Compound & Space group & Functional & Result \\
\hline
Cs2H9Mg3Rb & R-3m & r2SCAN + SOC & valence-band spin splitting 0.00 meV; k-linear spin-splitting coefficient of the valence band 0.00 eV Å; conduction-band spin splitting Δ_c 0.00 meV; conduction-band spin-splitting constant α 0.00 eV Å \\
Hf6RhIn2 & P-62m & r2SCAN & avg. Im ε_inter for λ from 800 to 2500 nm 27 \\